Formula, System, Theory, Remark, "E_th (thermochemical, 0 K) [eV]"
electron-induced dipolar dissociation of gaseous SeHF into F⁻ and SeH⁺, -, r2SCAN-D4//ωB97X-D3(BJ), not checked against measurements, 9.79
gas-phase ion-pair formation e⁻ + GeMe3Cl → GeMe3⁺ + Cl⁻ + e⁻, -, ωB97M-V//ωB97X-D3(BJ), not checked against measurements, 7.15
dissociative ionization of gaseous SeCl by electron impact to give Se + Cl⁺ + 2 e⁻, -, r2SCAN-D4//ωB97X-D3(BJ), not checked against measurements, 15.88
the gas-phase dissociative ionization e⁻ + SnCl2(NCMe) → SnCl(NCMe) + Cl⁺ + 2 e⁻, NCMe: acetonitrile, r2SCAN-D4//ωB97X-D3(BJ), not checked against measurements, 17.10
gas-phase dissociative electron attachment e⁻ + AcOMe → OAc + CH3⁻, parent molecule: methyl acetate, B2GP-PLYP-D3(BJ)//ωB97X-D3(BJ), not checked against measurements, 3.66
gas-phase dissociative ionization e⁻ + InCl2(NMe2) → InCl2⁺ + NMe2 + 2 e⁻, -, r2SCAN-D4//ωB97X-D3(BJ), not checked against measurements, 10.31
the gas-phase dissociative ionization e⁻ + Ta(NtBu)(NEtMe) → Ta(NEtMe)⁺ (rearranged) + NtBu + 2 e⁻, -, B2GP-PLYP-D3(BJ)//ωB97X-D3(BJ), not checked against measurements; a ground state's spin is unsure, 12.71
the gas-phase ion-pair formation e⁻ + C6H5I → Ph⁺ + I⁻ + e⁻, parent molecule: iodobenzene, ωB97M-V//ωB97X-D3(BJ), not checked against measurements, 7.98
the gas-phase dissociative ionization e⁻ + BCl2(acac) → BCl(acac) + Cl⁺ + 2 e⁻, acac: acetylacetonato, PBE0-D3(BJ)//ωB97X-D3(BJ), not checked against measurements, 16.25
the gas-phase dissociative electron attachment e⁻ + Ag(O2CH) → Ag + O2CH⁻, -, B2GP-PLYP-D3(BJ)//ωB97X-D3(BJ), not checked against measurements, -0.41
gas-phase dissociative ionization e⁻ + Ti(NMe2)2(OH)2 → Ti(NMe2)2(OH)⁺ + OH + 2 e⁻, -, ωB97M-V//ωB97X-D3(BJ), not checked against measurements, 10.83
gas-phase dissociative ionization e⁻ + PtHMe3 → PtHMe2 + CH3⁺ + 2 e⁻, -, B2GP-PLYP-D3(BJ)//ωB97X-D3(BJ), not checked against measurements, 11.65
dissociative ionization of gaseous ReH2 into ReH + H⁺ + 2 e⁻ by electron impact, -, r2SCAN-D4//ωB97X-D3(BJ), not checked against measurements; a ground state's spin is unsure, 16.45
the gas-phase ion-pair formation e⁻ + W(NtBu)2(NMe2) → W(NtBu)(NMe2)⁻ + NtBu⁺ (rearranged) + e⁻, -, r2SCAN-D4//ωB97X-D3(BJ), not checked against measurements; a ground state's spin is unsure, 10.84
the gas-phase dissociative electron attachment e⁻ + GeH2Ph → GeH2⁻ + Ph, -, B2GP-PLYP-D3(BJ)//ωB97X-D3(BJ), not checked against measurements, 1.72
the gas-phase dissociative ionization e⁻ + RuCpEt(CO) → RuCpEt⁺ + CO + 2 e⁻, -, ωB97M-V//ωB97X-D3(BJ), not checked against measurements, 8.57
dissociation of an isolated SbS2 molecule into SbS and S⁻ upon capture of a free electron, -, B2GP-PLYP-D3(BJ)//ωB97X-D3(BJ), not checked against measurements, 0.42
the gas-phase dissociative ionization e⁻ + Co(SiCl3)(CO) → Co(CO) + SiCl3⁺ + 2 e⁻, -, PBE0-D3(BJ)//ωB97X-D3(BJ), not checked against measurements, 10.96
the gas-phase ion-pair formation e⁻ + As(OEt)2 → As(OEt)⁻ + OEt⁺ (rearranged) + e⁻, -, B2GP-PLYP-D3(BJ)//ωB97X-D3(BJ), not checked against measurements, 8.51
dissociative ionization of gaseous CHCl into CCl + H⁺ + 2 e⁻ by electron impact, -, PBE0-D3(BJ)//ωB97X-D3(BJ), a ground state's spin is unsure, 16.85
"dissociative electron ionisation of isolated CF3OCF3 (products: CF3O, CF3⁺, 2 e⁻)", parent molecule: bis(trifluoromethyl) ether, ωB97M-V//ωB97X-D3(BJ), -, 13.48
gas-phase negative ion formation via e⁻ + SiO2 → SiO⁻ + O, -, r2SCAN-D4//ωB97X-D3(BJ), not checked against measurements, 4.28
the gas-phase dissociative ionization e⁻ + RhCp(CO)(PMe3) → RhCp(CO)⁺ + PMe3 + 2 e⁻, -, B2GP-PLYP-D3(BJ)//ωB97X-D3(BJ), not checked against measurements, 9.79
dissociative electron capture by CrI to give Cr + I⁻ in the gas phase, -, ωB97M-V//ωB97X-D3(BJ), not checked against measurements, -0.28